Q: What does rev-vdW-DF2 give for Ti(HI)(NH)I(ads) → Ti(NH)I(ads) + HI(ads) on mixed-terminated (N/Ti) TiN(100)?
A: The Ti-I distance in the transition state (breaking bond) is 3.63 Å, the magnitude of the transition state's imaginary frequency (rigid slab) is 46 cm-1, the net Bader charge on the adsorbate in the transition state is -0.25 e and the zero-point correction to the forward barrier is 0.01 eV.